Simulation summary

Compound, Case, Method, Remark, Quadrupole coupling eQVzz/h of ⁹¹Zr [MHz], Field-gradient asymmetry η, Net spin on the atom (in its Voronoi cell) [electrons]
baddeleyite (zirconia), "Ga substituting for Zr adjacent to Sc substituting for Zr, charge -1, spin 1/2, about C1 symmetry, nucleus: Zr with 7 O at 2.05 to 2.29 Å, 4.75 Å from the atom with the most spin", HSE06, this charge is never the stable one, -27.8, 0.50, 0.001